| Compound | Case | Method | Remark | Result |
|---|---|---|---|---|
| reaction cyclo[C(CF3)CHC(CF3)OSiO]* → SiOC(CF3)(CHC(CF3)(O))* on Ir(211) | - | harmonic transition-state theory on rev-vdW-DF2 | this method missed its lab check on barriers | log10 of the rate constant of the forward reaction in s⁻¹ at 200 °C 7.0; log10 of the rate constant of the forward reaction in s⁻¹ at 300 °C 8.0; log10 of the rate constant of the forward reaction in s⁻¹ at 400 °C 8.7; log10 of the reverse rate constant in s⁻¹ at 300 °C 8.1 |
| bond scission of adsorbed CCHCHCHCHC that gives CCHCHCCHC* and H* on rhodium (111) | - | harmonic transition-state theory on rev-vdW-DF2 | this method missed its lab check on barriers | log10 of the rate constant of the forward reaction in s⁻¹ at 200 °C 6.1; log10 of the rate constant of the forward reaction in s⁻¹ at 300 °C 7.5; log10 of the rate constant of the forward reaction in s⁻¹ at 400 °C 8.4; log10(k_rev/s⁻¹) at 300 °C, per site at unit coverages 7.3 |
| HCOOH* dissociation into HCO* and OH* on Cl-precovered Mo(110) (8.9 Cl/nm²) | cell cross-section 1.12 nm^2 | harmonic transition-state theory on r2SCAN+rVV10//rev-vdW-DF2 | the same calculation in rev-vdW-DF2 missed its lab check on clean surfaces' barriers; the layer rearranges into a higher form than its reference, and a lower one may exist | log10 of the rate constant of the forward reaction in s⁻¹ at 200 °C 2.9; log10 of the rate constant of the forward reaction in s⁻¹ at 300 °C 4.1; log10 of the rate constant of the forward reaction in s⁻¹ at 400 °C 4.9; log10(k_rev/s⁻¹) at 300 °C, per site at unit coverages -2.5; log10(sr) at 300 °C, with sr the reactive sticking coefficient without blocking by the layer -8.8 |
| CH₃CH* + O* → CH₂CH* + OH* on Ru(0001) | - | harmonic transition-state theory on r2SCAN+rVV10//rev-vdW-DF2 | the same calculation in rev-vdW-DF2 missed its lab check on barriers | log10 of the forward rate constant in s⁻¹ at 200 °C, per site at unit coverages -1.7; log10 of the forward rate constant in s⁻¹ at 300 °C, per site at unit coverages 0.8; log10 of the forward rate constant in s⁻¹ at 400 °C, per site at unit coverages 2.6; log10(k_rev/s⁻¹) at 300 °C, per site at unit coverages 4.4 |
| the reaction SiFN(CH3)2* → N(CH3)2* + SiF* on Si-terminated C49-TiSi2(021) (axes a < c < b) | - | harmonic transition-state theory on rev-vdW-DF2 | this method missed its lab check on barriers | log10 of the rate constant of the forward reaction in s⁻¹ at 200 °C 11.1; log10 of the rate constant of the forward reaction in s⁻¹ at 300 °C 11.5; log10 of the rate constant of the forward reaction in s⁻¹ at 400 °C 11.8; log10(k_rev/s⁻¹) at 300 °C, per site at unit coverages 7.8 |
| HCHO* → HCO* + H* on the Mo/Si-terminated (110) surface of tetragonal MoSi₂ | - | harmonic transition-state theory on optB88-vdW//rev-vdW-DF2 | the same calculation in rev-vdW-DF2 missed its lab check on barriers | log10 of the rate constant of the forward reaction in s⁻¹ at 200 °C 8.3; log10 of the rate constant of the forward reaction in s⁻¹ at 300 °C 9.2; log10 of the rate constant of the forward reaction in s⁻¹ at 400 °C 9.8; log10(k_rev/s⁻¹) at 300 °C, per site at unit coverages 7.9; log10 of the reaction probability per gas-surface collision at 300 °C 0.0 |
| splitting of chemisorbed SiHI₂ into adsorbed SiHI and an iodine adatom on Si-terminated WSi₂(112) with the tetragonal structure | - | harmonic transition-state theory on optB88-vdW//rev-vdW-DF2 | the same calculation in rev-vdW-DF2 missed its lab check on barriers; the path may rise further; only an estimate, as no saddle converged | log10 of the rate constant of the forward reaction in s⁻¹ at 200 °C 7.3; log10 of the rate constant of the forward reaction in s⁻¹ at 300 °C 8.2; log10 of the rate constant of the forward reaction in s⁻¹ at 400 °C 8.8; log10(k_rev/s⁻¹) at 300 °C, per site at unit coverages 4.1 |
| reaction ScCp2* + AlH(CH3)2Cl* → ScHCp2* + Al(CH3)2Cl* on Al/Sc-terminated Al3Sc(111) | - | harmonic transition-state theory on RPBE//rev-vdW-DF2 | the saddle is only one stage's, and another may be higher; DFT didn't follow the whole path | log10 of the forward rate constant in s⁻¹ at 200 °C, per site at unit coverages 2.3; log10 of the forward rate constant in s⁻¹ at 300 °C, per site at unit coverages 4.0; log10 of the forward rate constant in s⁻¹ at 400 °C, per site at unit coverages 5.1; log10(k_rev/s⁻¹) at 300 °C, per site at unit coverages 2.8 |
| the reaction Ti(N(CH3)2)2* → Ti(N(CH3)2)* + N(CH3)2* on Al-terminated γ-TiAl(110) | - | harmonic transition-state theory on rev-vdW-DF2 | this method missed its lab check on barriers | log10 of the rate constant of the forward reaction in s⁻¹ at 200 °C 0.6; log10 of the rate constant of the forward reaction in s⁻¹ at 300 °C 2.7; log10 of the rate constant of the forward reaction in s⁻¹ at 400 °C 4.1; log10(k_rev/s⁻¹) at 300 °C, per site at unit coverages 9.5 |
| CH₂* + O* → CH* + OH* on Co(0001) | - | harmonic transition-state theory on optB88-vdW//rev-vdW-DF2 | the same calculation in rev-vdW-DF2 missed its lab check on barriers | log10 of the forward rate constant in s⁻¹ at 200 °C, per site at unit coverages 1.9; log10 of the forward rate constant in s⁻¹ at 300 °C, per site at unit coverages 3.8; log10 of the forward rate constant in s⁻¹ at 400 °C, per site at unit coverages 5.2; log10(k_rev/s⁻¹) at 300 °C, per site at unit coverages 3.4 |
| splitting of cyclo[CH(SiH₂)CHCHCHCH] into cyclo[CH(SiH)CHCHCHCH] and atomic hydrogen on silicon-terminated PtSi(011) (all species adsorbed, axes b < a < c) | - | harmonic transition-state theory on rev-vdW-DF2 | this method missed its lab check on barriers; the barrier may be too low, as DFT didn't follow the whole path | log10 of the rate constant of the forward reaction in s⁻¹ at 200 °C 5.8; log10 of the rate constant of the forward reaction in s⁻¹ at 300 °C 7.1; log10 of the rate constant of the forward reaction in s⁻¹ at 400 °C 8.0; log10(k_rev/s⁻¹) at 300 °C, per site at unit coverages 5.2 |
| reaction Me-amd* → CH3CNCH3* + CH3N* on Ru/Si-terminated CsCl-type RuSi(110) | Me-amd: N,N'-dimethylacetamidinate | harmonic transition-state theory on RPBE//rev-vdW-DF2 | - | log10 of the rate constant of the forward reaction in s⁻¹ at 200 °C -5.1; log10 of the rate constant of the forward reaction in s⁻¹ at 300 °C -2.0; log10 of the rate constant of the forward reaction in s⁻¹ at 400 °C 0.1; log10(k_rev/s⁻¹) at 300 °C, per site at unit coverages -2.4 |
| splitting of surface-bound MoO(OH)N into surface-bound MoO₂N and one hydrogen adatom on the (001) face of beta-Mo₂N terminated by molybdenum and nitrogen | - | harmonic transition-state theory on rev-vdW-DF2 | this method missed its lab check on barriers | log10 of the rate constant of the forward reaction in s⁻¹ at 200 °C 1.1; log10 of the rate constant of the forward reaction in s⁻¹ at 300 °C 3.0; log10 of the rate constant of the forward reaction in s⁻¹ at 400 °C 4.3; log10(k_rev/s⁻¹) at 300 °C, per site at unit coverages -1.1 |
| the reaction Al(Cp)* → Al* + (Cp)* on Al/Rh-terminated RhAl(110) | - | harmonic transition-state theory on r2SCAN+rVV10//rev-vdW-DF2 | the same calculation in rev-vdW-DF2 missed its lab check on barriers; DFT didn't follow the whole path | log10 of the rate constant of the forward reaction in s⁻¹ at 200 °C 0.9; log10 of the rate constant of the forward reaction in s⁻¹ at 300 °C 2.8; log10 of the rate constant of the forward reaction in s⁻¹ at 400 °C 4.2; log10(k_rev/s⁻¹) at 300 °C, per site at unit coverages 10.0; log10 of the reaction probability per gas-surface collision at 300 °C 0.0 |